Q: What does DFT (r2SCAN) give for Ir2 Ta1 (Cmmm)?
A: The field gradient Vzz (Ta) is -2.55 ×10²¹ V/m², the field gradient's asymmetry (Ta) is 0.64, the quadrupole coupling size (Ta) is 195 MHz and the highest NQR line (Ta) is 40.1 MHz.

Task: estimate the DFT (r2SCAN) result for Mg11Pt4In9 (Cmmm).
Answer: field gradient Vzz (Pt) 8.02 ×10²¹ V/m² and field gradient's asymmetry (Pt) 0.54

Task: estimate the DFT (r2SCAN) result for Ni1 Pt1 Rh2 (I-4m2).
Answer: field gradient Vzz (Pt) 1.36 ×10²¹ V/m² and field gradient's asymmetry (Pt) 0.00

Q: What does DFT (r2SCAN) give for Au2 Ca5 Pt1 (Pbam)?
A: The field gradient Vzz (Pt) is -17.5 ×10²¹ V/m², the field gradient's asymmetry (Pt) is 0.32, the field gradient Vzz (Au) is 6.08 ×10²¹ V/m², the field gradient's asymmetry (Au) is 0.33, the quadrupole coupling size (Au) is 80.5 MHz and the highest NQR line (Au) is 41.0 MHz.